Computed values

intermetallic IrSn₄ [#125], (100) surface plane, thickness t = 9.5 Å by DFT-HSE06 (remark: doubtful) -> electronic density of states near the Fermi level (within about 0.2 eV) 0.505 states/eV per atom
intermetallic ZrTiPd [#107], (110) surface plane, thickness t = 11.2 Å by optPBE-vdW -> electronic density of states near the Fermi level (within about 0.2 eV) 1.100 states/eV per atom
intermetallic Ti₃W₄, (0001) thin film, ~13 Å thick ({111} of the parent cubic lattice), outermost W replaced by Re by DFT-HSE06 -> electronic density of states near the Fermi level (within about 0.2 eV) 0.745 states/eV per atom
intermetallic Ta₃Mo [#129], (100) surface plane, thickness t = 9.7 Å by HSE12s -> electronic density of states near the Fermi level (within about 0.2 eV) 0.909 states/eV per atom